[r²SCAN] RuS (112̄2) surface (No. 194) (remark: perhaps lowered by a distortion): E_surf = 0.53 J m⁻²
[r2SCAN+rVV10] Pb2SnGeTe4 (Cm), (101) surface: E_surf = 0.36 J m⁻²
[GGA-PBEsol] Zr₆Y₂N₇ (No. 225): cell volume per atom = 13.2 Å^3/atom
[r²SCAN] Sc3ZnAl7Ge (Cmcm): ħω_p (r²SCAN) = 3.82 eV, electrical resistivity of a square nanowire 8 nm wide at 300 K (r2SCAN) = 22.1 μΩ·cm, phonon-limited resistivity at 77 K from the Ziman formula (r2SCAN) = 1.71 μΩ·cm, Drude momentum relaxation time at T = 300 K calculated with r²SCAN = 19.7 fs, r2SCAN phonon-limited TCR at 300 K = 0.394 % per K, r2SCAN electrical resistivity anisotropy ratio (max/min) = 7.72
[r2SCAN+rVV10] Rb₃Ge₂Br₇ (No. 14): formation energy per atom = -1.33 eV atom⁻¹
[r2SCAN+rVV10] Be₄ZnTe₅ (120) surface (No. 82): ionisation energy = 5.50 eV
[Boltzmann equation in r2SCAN] MgGeF6 (R-3), temperature: 300: isotropic average of the lattice thermal conductivity at 300 K at the r2SCAN level = 7.9 W/(m·K), lowest directional κL at 300 K (r2SCAN, phonon BTE) = 7.04 W/(m·K), max-to-min anisotropy ratio of the phonon thermal conductivity at 300 K from r²SCAN BTE calculations = 1.35, average phonon linewidth-to-frequency ratio at 300 K from the Boltzmann transport equation with r2SCAN = 2.07 %, coherence fraction κC/(κP + κC) at 300 K from r2SCAN BTE calculations = 4.18 %
[rev-vdW-DF2] GaSbB₂O₆ (No. 148): cell volume per atom = 10.5 Å^3/atom
[r²SCAN] Au₄KRb (No. 216): ratio of the second-largest to the largest principal plasma energy = 1, solar absorptance of a flat surface = 38 %, visible light transmission (VLT) at 10 nm film thickness = 59 %, plasmonic FOM (−Re ε/Im ε) at 633 nm = 1.12, power reflection coefficient at 633 nm = 64 %, ΔR between polarizations at 633 nm = 0 points
[r2SCAN+rVV10] VO2F (Pnma): cell volume per atom = 11.7 Å^3/atom
[r2SCAN+U] CoCrB2O6 (C2/c): modulus of rigidity (G) = 134 GPa, Young's modulus (Y) = 335 GPa
[r2SCAN+rVV10] In₄AsP₃ (No. 31): LTC in the direction of easiest heat flow at 300 K from the phonon Boltzmann equation at the r2SCAN level = 38.59 W/(m·K)
[r2SCAN+rVV10] Zn₄MgS₅ (No. 82): formation energy per atom = -1.10 eV atom⁻¹
[r2SCAN+rVV10] SnGa₂ZnAs₄ (No. 121): magnetization M = 0.00 μ_B/atom
[r²SCAN] Zn₂Ge₅N₈ (113) surface (No. 111) (remark: may be polar): E_surf = 1.83 J m⁻²
[G0W0 from r2SCAN (with r2SCAN's spin-orbit coupling added)] AuLaO₂ (No. 166): theoretical smallest direct gap from G0W0 with spin-orbit coupling = 3.94 eV, theoretical difference between the direct and fundamental band gaps (G0W0+SOC) = 0.17 eV
[r²SCAN] pyrochlore La2Hf2O7 (Fd-3m), temperature: 300: LTC in the direction of easiest heat flow at 300 K from the phonon Boltzmann equation at the r2SCAN level = 3.15 W/(m·K), isotope-pure κph at T = 300 K, averaged over directions (BTE, r2SCAN) = 3.15 W/(m·K), four-phonon (4ph) share of scattering among the phonons responsible for heat transport at 300 K from the Peierls–Boltzmann equation in r2SCAN = 13.5 %, phonon MFP at 50% of cumulative κL at 300 K from the Boltzmann transport equation with r2SCAN = 28.0 nm, lattice thermal conductivity κa at 300 K from r2SCAN BTE calculations = 3.15 W/(m·K), lattice thermal conductivity along the b axis at 300 K (BTE, r2SCAN) = 3.15 W/(m·K)
[HSE] diamond (C): theoretical bandgap = 5.31 eV [expt.: band gap 5.5 eV (diamond, 298 K)]
[Boltzmann equation in r2SCAN+U] Cr₃Tm₉Sb₄O₂₈ (No. 3), temperature: 300: mean relative phonon linewidth at 300 K (r2SCAN+U) = 4.5 %, proportion of κ_lat due to intermode phonon tunnelling at 300 K (Boltzmann transport, r²SCAN+U) = 44.50 %
[Boltzmann equation in the hybrid HSE06] CuCdPt2O6 (Cmmm), temperature: 300 (remark: without scattering by spins, k-mesh untested): average lattice thermal conductivity at 300 K (HSE06) = 34.7 W/(m·K), smallest eigenvalue of κ_lat (HSE06, phonon BTE, T = 300 K) = 21.80 W/(m·K), lattice thermal conductivity anisotropy ratio κ_max/κ_min at 300 K (BTE, HSE06) = 2.47
[r2SCAN+rVV10] ZrBiYPbO₆ (No. 100): mass density = 7.66 g/cc, signed distance to the hull of all other phases (positive above) = 54 meV per atom, E_coh per atom = 5.96 eV atom⁻¹
[r2SCAN+rVV10] MgTiCl6 (P-31m): modulus of rigidity (G) = 8 GPa, Young's modulus (Y) = 20 GPa
[r2SCAN+D4] AgSbTe₃ (No. 160): modulus of rigidity (G) = 17 GPa, Young's modulus (Y) = 46 GPa
[r²SCAN] MoCrAlB2 (Cmcm): max. atomic moment = 1.46 μB, net magnetization = 0.00 T, magnitude of the spin polarization at the Fermi level = 0.00 %, energy gain of the FM state over the most stable alternative spin configuration = -77.9 meV per magnetic atom